Calculated properties

## monoclinic ZrO2 in P21/c, nitrogen at the oxygen position (N_O), charge +2, spin 1/2, on the O site with 3 Zr at a mean 2.09 Å, about C1 symmetry, nucleus: O with 3 Zr at 2.07 to 2.18 Å, 2.63 Å from the atom with the most spin
hybrid DFT (HSE06) results
remark: the sign means little, as η is near 1
quadrupole coupling eQVzz/h of ¹⁷O: 0.62 MHz
field-gradient asymmetry η: 0.90

## *NH2 + *O → *NH + *OH on Co(0001)
rev-vdW-DF2 results
N-H distance in the transition state (breaking bond): 1.35 Å
H-O distance in the transition state (forming bond): 1.22 Å
magnitude of the transition state's imaginary frequency (rigid slab): 1485 cm-1
net Bader charge on the adsorbate in the transition state: -1.33 e
zero-point correction to the forward barrier: -0.16 eV

## GaN (hexagonal, P63mc) with 2.78% O occupancy on the N site (1.2×10²¹ cm⁻³), periodic array of neutral dopants, at the undoped r2SCAN lattice, site symmetry 3m
DFT (r2SCAN) results
remark: not checked against measurements
mean nearest-neighbor distance of O: 2.019 Å
shortest nearest-neighbor distance of O: 2.017 Å
longest nearest-neighbor distance of O: 2.026 Å
displacement of O from the lattice site: 0.01 Å
mean nearest-neighbor distance of the replaced atom in the undoped host: 1.948 Å

## amorphous In-Ga-Zn oxide (In:Ga:Zn = 1:1:2), O atom (neighbours Ga at 1.82 Å (which has 4 O), In at 2.09 Å (5 O), In at 2.13 Å (5 O); 2.74 Å from the defect) at an O vacancy (charge +2; the missing O was bonded to 1 In and 2 Ga; nearest metals In at 2.2 Å, Ga at 3.0 Å, Ga at 3.0 Å, Zn at 3.1 Å and Ga at 3.4 Å), 1 eV broadening, energy scale calibrated to ZnO's measured peak
r2SCAN with half a core hole results
remark: such values missed their lab check; a learned potential made the glass
onset of the O K-edge absorption (where the cross-section reaches 0.25 Mb): 531.27 eV
centroid of the O K-edge absorption (over 528 to 548 eV): 538.62 eV
peak energy of the O K-edge absorption (1st of 3 peaks): 534.5 eV
peak energy of the O K-edge absorption (2nd of 3 peaks): 538.3 eV
peak energy of the O K-edge absorption (3rd of 3 peaks): 541.0 eV

## anatase TiO2 co-doped with 1 Zn and 2 Sb on Ti sites per 8 formula units, lowest arrangement found, stress-free, space group P2, the ideal anatase cell's axes a ≤ b, single domain at 0 K and fixed strain
DFT-LDA results
remark: the same calculation in r2SCAN+rVV10 missed its lab check
mean static permittivity: 24.7
static permittivity along a: 27.6
static permittivity along b: 27.6
static permittivity along c: 18.8

## cubic GaN in F-43m, P_N at the (111) intrinsic stacking fault, charge 0
DFT (r2SCAN) results
remark: not checked against measurements
segregation energy (on the site nearest the fault plane, negative if bound): 0.087 eV
segregation energy (on the lowest site near the fault, negative if bound): -0.007 eV
change in the fault energy per 1% of sites (estimated for a dilute random solution): 2.4 mJ/m²

## Al2O3 on indium-terminated (001) InP, O atom (bonded to 1 Al at 1.82 Å and 2 In at 2.11 to 2.17 Å; 0.8 Å into the amorphous Al2O3 from the interface) in a stack
hybrid DFT (HSE06) results
remark: one small model of the interface
intrinsic-atomic-orbital (IAO) charge of O (ground state): -0.84 e

## CH3NCHC(CH2)O adsorption on Ni-terminated δ-Ni2Si(100), axes ordered b < a < c
optB88-vdW//rev-vdW-DF2 results
remark: the same calculation in rev-vdW-DF2 missed its lab check
formation energy (against CH4(g), H2O(g), NH3(g) and H2(g)): 3.66 eV

## Al(CH3)2 on Cp-covered NiAl(110) (mixed Al/Ni termination, initially 2.4 Cp ligands per nm²), 1.64 nm² cell
rev-vdW-DF2 results
remark: this method missed its lab check on clean surfaces; the search may have missed a lower arrangement of the layer
formation energy (against Al(s), CH4(g) and H2(g)): 0.25 eV

## gaseous SF2Br, name: bromodifluorosulfur
B2GP-PLYP-D3(BJ)//ωB97X-D3(BJ) results
adiabatic ionization energy: 8.06 eV

## 3C-SiC in F-43m, Ni on Si's site, charge +2, no free-carrier scattering, 1e20 defects/cm³
r2SCAN + T-matrix and Boltzmann transport results
remark: this method missed its lab check on dopants that give free carriers; the defect's scattering is probably a little low; may not be converged in the phonon mesh
reduction of the lattice thermal conductivity at 300 K: 50 %
added thermal resistivity at 300 K: 2.0 m K/kW

## Br⁻ formation from gaseous GaClBr by electron-induced ion-pair dissociation, leaving GaCl⁺
r2SCAN-D4//ωB97X-D3(BJ) results
remark: not checked against measurements
thermochemical threshold energy at 0 K: 8.25 eV

## gas-phase reaction AlH2(CH2CHCH2) → AlH2 + CH2CHCH2
CCSD(T)//PBE0-D3(BJ) results
remark: not checked against measurements; the program warned about an electronic state
reaction enthalpy at 298 K: 289.7 kJ/mol

## the gas-phase ion-pair formation e⁻ + Si(NMe2)(OMe) → Si(OMe)⁺ + NMe2⁻ + e⁻
PBE0-D3(BJ)//ωB97X-D3(BJ) results
remark: not checked against measurements
thermochemical threshold energy at 0 K: 9.77 eV

## amorphous SiO2 with 4.1 OH per 100 Å² of surface, H2 adsorbed on a full inhibitor layer of acetic acid (bound by AcOH + OH* → C2H3O2* + H2O; 3.4 per nm²), 1.45 nm² cell
transition-state theory on ωB97M-V//r2SCAN+rVV10 results
remark: r2SCAN+rVV10 missed its lab check on layers' densities and losses; one patch of a glass that a learned potential made; the slab has a lower form
Arrhenius activation energy of molecular desorption (250 °C): 0.02 eV
log10 of the rate constant of molecular desorption in s⁻¹ (150 °C): 12.6
log10 of the rate constant of molecular desorption in s⁻¹ (250 °C): 12.6
log10 of the rate constant of molecular desorption in s⁻¹ (350 °C): 12.7
log10 of the rate constant of molecular desorption in s⁻¹ (450 °C): 12.7

## gas-phase dissociative electron attachment e⁻ + GaMe2(SMe) → GaMe(SMe)⁻ + CH3
PBE0-D3(BJ)//ωB97X-D3(BJ) results
remark: not checked against measurements
thermochemical threshold energy at 0 K: 1.56 eV